amorphous form of InGaZnO4, H atom (neighbours Ga at 1.59 Å (which has 3 O), Zn at 1.88 Å (3 O); nearest O at 2.64 and 2.76 Å) at an O vacancy with one H 3.5 Å away (charge 0; as H on metal; the missing O was bonded to 1 In, 1 Ga and 2 Zn; the metals nearest to the vacant site are Zn at 1.6 Å, Ga at 2.1 Å, Zn at 2.2 Å, Zn at 2.2 Å and Zn at 3.6 Å) by r2SCAN meta-GGA (remark: not checked against measurements; a learned potential made the glass; this form is never the stable one in HSE06) → one-third of the trace of the ¹H hyperfine tensor 4.8 MHz, principal ¹H hyperfine coupling constant of least magnitude 3.3 MHz, ¹H A-tensor principal value (middle by absolute value) 3.7 MHz, largest-magnitude principal value of the ¹H hyperfine tensor 7.3 MHz